When Rb2CaI2Br2 [I4/mmm] is calculated with r2SCAN+rVV10, the Ca quadrupolar coupling constant CQ (absolute value) is 0.589 MHz, the position of the highest-frequency peak in the calcium NQR spectrum is 0.126 MHz, the electric field gradient (EFG) Vzz at iodine nuclei is 5.63 ×10²¹ V/m², the asymmetry parameter η of the I EFG tensor is 0.00, the I quadrupolar coupling constant CQ (absolute value) is 93.7 MHz and the position of the highest-frequency peak in the iodine NQR spectrum is 28.1 MHz.

We ran DFT-r2SCAN on TiNbSnC (titanium niobium tin carbide) [P6_3mc] and found that its Nb quadrupolar coupling constant CQ (absolute value) is 19.3 MHz, its position of the highest-frequency peak in the niobium NQR spectrum is 3.21 MHz, its electric field gradient (EFG) Vzz at tin nuclei is -27.8 ×10²¹ V/m², its asymmetry parameter η of the Sn EFG tensor is 0.00, its electric field gradient (EFG) Vzz at carbon nuclei is 0.10 ×10²¹ V/m² and its asymmetry parameter η of the C EFG tensor is 0.00.

We ran DFT-r2SCAN on LaCoCuGe2 (lanthanum cobalt copper germanide) [I-4m2] and found that its Co quadrupolar coupling constant CQ (absolute value) is 30.6 MHz, its position of the highest-frequency peak in the cobalt NQR spectrum is 6.57 MHz, its electric field gradient (EFG) Vzz at copper nuclei is -0.92 ×10²¹ V/m², its asymmetry parameter η of the Cu EFG tensor is 0.00, its Cu quadrupolar coupling constant CQ (absolute value) is 4.92 MHz and its position of the highest-frequency peak in the copper NQR spectrum is 2.46 MHz.

When PdIBr [P2_1/c] is calculated with r2SCAN+rVV10, the Br quadrupolar coupling constant CQ (absolute value) is 274 MHz and the position of the highest-frequency peak in the bromine NQR spectrum is 140 MHz.

We ran r2SCAN+U on K4Mg3MnF12 [Im-3m] and found that its Mg quadrupolar coupling constant CQ (absolute value) is 3.64 MHz, its position of the highest-frequency peak in the magnesium NQR spectrum is 1.09 MHz and its electric field gradient (EFG) Vzz at manganese nuclei is 0.00 ×10²¹ V/m².

When RbNa2PO4 [I-42m] is calculated with DFT-r2SCAN, the O quadrupolar coupling constant CQ (absolute value) is 5.10 MHz and the position of the highest-frequency peak in the oxygen NQR spectrum is 1.53 MHz.

We ran DFT-r2SCAN on LaMnCoGe2 (lanthanum manganese cobalt germanide) [I-4m2] and found that its Mn quadrupolar coupling constant CQ (absolute value) is 5.57 MHz, its position of the highest-frequency peak in the manganese NQR spectrum is 1.67 MHz, its electric field gradient (EFG) Vzz at cobalt nuclei is -3.69 ×10²¹ V/m², its asymmetry parameter η of the Co EFG tensor is 0.00, its Co quadrupolar coupling constant CQ (absolute value) is 37.4 MHz and its position of the highest-frequency peak in the cobalt NQR spectrum is 8.02 MHz.

When La6SbO12 [R-3] is calculated with DFT-r2SCAN, the Sb quadrupolar coupling constant CQ (absolute value) is 71.5 MHz and the position of the highest-frequency peak in the antimony NQR spectrum is 21.4 MHz.

We ran r2SCAN+U+rVV10 on K2MoBr4F2 [Fmmm] and found that its Mo quadrupolar coupling constant CQ (absolute value) is 9.79 MHz, its position of the highest-frequency peak in the molybdenum NQR spectrum is 2.93 MHz, its electric field gradient (EFG) Vzz at fluorine nuclei is -7.22 ×10²¹ V/m² and its asymmetry parameter η of the F EFG tensor is 0.60.

When La2MgSb2 (lanthanum magnesium antimonide) [P4/mbm] is calculated with r2SCAN+rVV10, the Mg quadrupolar coupling constant CQ (absolute value) is 2.57 MHz, the position of the highest-frequency peak in the magnesium NQR spectrum is 0.772 MHz, the electric field gradient (EFG) Vzz at antimony nuclei is 13.4 ×10²¹ V/m², the asymmetry parameter η of the Sb EFG tensor is 0.03, the Sb quadrupolar coupling constant CQ (absolute value) is 176 MHz and the position of the highest-frequency peak in the antimony NQR spectrum is 52.7 MHz.

We ran DFT-r2SCAN on intermetallic SrGa [Pnma] and found that its Ga quadrupolar coupling constant CQ (absolute value) is 14.1 MHz and its position of the highest-frequency peak in the gallium NQR spectrum is 8.12 MHz.

When intermetallic MgAgZnGa2 [Cmcm] is calculated with DFT-r2SCAN, the Ga quadrupolar coupling constant CQ (absolute value) is 15.9 MHz and the position of the highest-frequency peak in the gallium NQR spectrum is 8.37 MHz.

When V6AlSb (vanadium aluminum antimonide) [Amm2] is calculated with DFT-r2SCAN, the Sb quadrupolar coupling constant CQ (absolute value) is 31.1 MHz and the position of the highest-frequency peak in the antimony NQR spectrum is 9.31 MHz.

When Cu(AsF6)2 [P-1] is calculated with r2SCAN+U+rVV10, the As quadrupolar coupling constant CQ (absolute value) is 30.7 MHz and the position of the highest-frequency peak in the arsenic NQR spectrum is 15.7 MHz.

We ran r2SCAN+U on Na2NiRhF8 (sodium nickel rhodium fluoride) [Cmmm] and found that its Ni quadrupolar coupling constant CQ (absolute value) is 55.4 MHz, its position of the highest-frequency peak in the nickel NQR spectrum is 27.7 MHz, its electric field gradient (EFG) Vzz at rhodium nuclei is -19.8 ×10²¹ V/m² and its asymmetry parameter η of the Rh EFG tensor is 0.35.

When intermetallic BaCo2In9 [P6/mmm] is calculated with DFT-r2SCAN, the Co quadrupolar coupling constant CQ (absolute value) is 16.5 MHz and the position of the highest-frequency peak in the cobalt NQR spectrum is 3.54 MHz.

We ran r2SCAN+U on SrCaMn(PO4)2 [P-1] and found that its Ca quadrupolar coupling constant CQ (absolute value) is 2.10 MHz, its position of the highest-frequency peak in the calcium NQR spectrum is 0.410 MHz, its electric field gradient (EFG) Vzz at manganese nuclei is -5.12 ×10²¹ V/m², its asymmetry parameter η of the Mn EFG tensor is 0.73, its Mn quadrupolar coupling constant CQ (absolute value) is 40.8 MHz and its position of the highest-frequency peak in the manganese NQR spectrum is 11.3 MHz.

We ran DFT-r2SCAN on intermetallic Ba2CuGa7 [P-4m2] and found that its Cu quadrupolar coupling constant CQ (absolute value) is 8.47 MHz and its position of the highest-frequency peak in the copper NQR spectrum is 4.23 MHz.

We ran DFT-r2SCAN on BiGaWO6 (bismuth gallium tungsten oxide) [P-31c] and found that its Ga quadrupolar coupling constant CQ (absolute value) is 1.40 MHz, its position of the highest-frequency peak in the gallium NQR spectrum is 0.699 MHz, its electric field gradient (EFG) Vzz at tungsten nuclei is 7.88 ×10²¹ V/m², its asymmetry parameter η of the W EFG tensor is 0.00, its electric field gradient (EFG) Vzz at oxygen nuclei is -3.37 ×10²¹ V/m² and its asymmetry parameter η of the O EFG tensor is 0.68.

We ran DFT-r2SCAN on Hf4C2SeS [P-6m2] and found that its S quadrupolar coupling constant CQ (absolute value) is 4.65 MHz and its position of the highest-frequency peak in the sulfur NQR spectrum is 2.33 MHz.

When Bi2NiO6 [Pnnm] is calculated with r2SCAN+U, the Ni quadrupolar coupling constant CQ (absolute value) is 7.98 MHz and the position of the highest-frequency peak in the nickel NQR spectrum is 4.16 MHz.

We ran r2SCAN+rVV10 on Ba2InTaS6 [P21/c] and found that its In quadrupolar coupling constant CQ (absolute value) is 28.7 MHz, its position of the highest-frequency peak in the indium NQR spectrum is 4.73 MHz, its electric field gradient (EFG) Vzz at tantalum nuclei is 3.58 ×10²¹ V/m², its asymmetry parameter η of the Ta EFG tensor is 0.22, its Ta quadrupolar coupling constant CQ (absolute value) is 274 MHz and its position of the highest-frequency peak in the tantalum NQR spectrum is 58.5 MHz.

We ran r2SCAN+U on Li3NiFe3O8 (lithium nickel iron oxide) [R-3m] and found that its Ni quadrupolar coupling constant CQ (absolute value) is 5.86 MHz, its position of the highest-frequency peak in the nickel NQR spectrum is 2.93 MHz, its electric field gradient (EFG) Vzz at iron nuclei is 4.17 ×10²¹ V/m² and its asymmetry parameter η of the Fe EFG tensor is 0.02.

When Ti8AlSb2 (titanium aluminum antimonide) [C2/m] is calculated with DFT-r2SCAN, the Sb quadrupolar coupling constant CQ (absolute value) is 78.9 MHz and the position of the highest-frequency peak in the antimony NQR spectrum is 23.5 MHz.